Calculated properties

* PbMg4SeTe4 (space group R3m): DFT (PBEsol) calculated direct gap E_g,dir 1.593 eV
* WMo2N3 (space group P-6m2), -1% equibiaxial strain in (11-20): DFT-LDA DOS within ~0.4 eV of E_F 0.457 states/eV per atom
* CaCrCl5 (space group C2/c), moments aligned ferromagnetically: DFT (PBE) calculated bandgap energy 0.80 eV
* Ga4PN3 (space group P-43m): LAK calculated bandgap energy 0.43 eV
* HgZnPI (space group Pmm2), +1% equibiaxial strain in (001): DFT (PBEsol) calculated bandgap energy 1.16 eV
* ZrHf2NbN4 (space group Cmmm), uniaxially strained by -2.4% along [010]: DFT (PBEsol) cell volume per atom 11.1 A^3/atom
* Ag2PdSn (space group Pm), uniaxially strained by -1% along [001]: DFT (PBEsol) a-axis length 5.152 Å, lattice parameter b 4.655 Å, lattice constant c 5.723 Å, volumetric mass density 10.67 g/cc, mean NN distance 2.825 Å, min. Sn–1NN distance 2.791 Å
* LaBiGa2O6 (space group P-3m1): DFT (PBE) (remark: without LO-TO splitting) highest phonon wavenumber at q = 0 (without LO–TO splitting) 691 cm-1